We ran HSE06 on r2SCAN geometries on an O atom (bonded to 1 Ga and 2 Zn at 1.84 to 1.92 Å) in amorphous InGaZnO4 (a-InGaZnO4) (defect-free, quenched sample 3) (remark: such values missed their lab check; a learned potential made the glass) and found that its ¹⁷O quadrupolar coupling constant C_Q is 5.73 MHz.